DFT results

| Crystal | Case | Functional | Result |
|---|---|---|---|
| gaseous GaMe(nBu) | name: butyl(methyl)gallium | ωB97M-V//ωB97X-D3(BJ) | Ga 4p contribution to the hole orbital after ionisation without geometry relaxation 44 %; Ga 4s contribution to the hole orbital after ionisation without geometry relaxation 21 %; C 2p contribution to the hole orbital after ionisation without geometry relaxation 19 %; H 1s contribution to the hole orbital after ionisation without geometry relaxation 5 %; hole-orbital weight outside the occupied free-atom shells (vertical ionization) 6 %; rms radius of the hole orbital for vertical ionization 1.9 Å |
| gaseous GaH(NMe2) | name: (dimethylamido)hydridogallium | ωB97M-V//ωB97X-D3(BJ) | Ga 4p contribution to the hole orbital after ionisation without geometry relaxation 44 %; Ga 4s contribution to the hole orbital after ionisation without geometry relaxation 26 %; H 1s contribution to the hole orbital after ionisation without geometry relaxation 14 %; N 2p contribution to the hole orbital after ionisation without geometry relaxation 5 %; hole-orbital weight outside the occupied free-atom shells (vertical ionization) 7 %; rms radius of the hole orbital for vertical ionization 1.7 Å |
| gaseous GaH(NH2) | name: amidohydridogallium | ωB97M-V//ωB97X-D3(BJ) | Ga 4p contribution to the hole orbital after ionisation without geometry relaxation 42 %; Ga 4s contribution to the hole orbital after ionisation without geometry relaxation 28 %; H 1s contribution to the hole orbital after ionisation without geometry relaxation 16 %; N 2p contribution to the hole orbital after ionisation without geometry relaxation 4 %; hole-orbital weight outside the occupied free-atom shells (vertical ionization) 7 %; rms radius of the hole orbital for vertical ionization 1.7 Å |
| gaseous GaMePh | name: methyl(phenyl)gallium | ωB97M-V//ωB97X-D3(BJ) | Ga 4p contribution to the hole orbital after ionisation without geometry relaxation 42 %; Ga 4s contribution to the hole orbital after ionisation without geometry relaxation 24 %; C 2p contribution to the hole orbital after ionisation without geometry relaxation 18 %; C 2s contribution to the hole orbital after ionisation without geometry relaxation 5 %; H 1s contribution to the hole orbital after ionisation without geometry relaxation 4 %; hole-orbital weight outside the occupied free-atom shells (vertical ionization) 7 % |
| gaseous GaH(NEtMe) | name: (ethylmethylamido)hydridogallium | ωB97M-V//ωB97X-D3(BJ) | Ga 4p contribution to the hole orbital after ionisation without geometry relaxation 43 %; Ga 4s contribution to the hole orbital after ionisation without geometry relaxation 26 %; H 1s contribution to the hole orbital after ionisation without geometry relaxation 15 %; N 2p contribution to the hole orbital after ionisation without geometry relaxation 5 %; hole-orbital weight outside the occupied free-atom shells (vertical ionization) 7 %; rms radius of the hole orbital for vertical ionization 1.8 Å |